Calculated properties

At the r2SCAN on r2SCAN+rVV10 geometries level, a surface Hf atom (bonded to 4 O and 4 F; 2.4 Å below the adsorbate-free surface's top heavy atom) beside reacted AlHMe2 (split into CH3Al (on F) and CH4 (with no bond to the surface)) on fluorinated monoclinic HfO2(-111), with 18.3 F per nm² (coverage 0.76 per nm²) (remark: the surface is metastable, as it has a lower form; other products may be lower; less sure, as electrons probably drifted into a level that the hole pulls down) shows an atoms-in-molecules (AIM) charge on Hf with the core vacancy present and its charge counted of 2.22 e.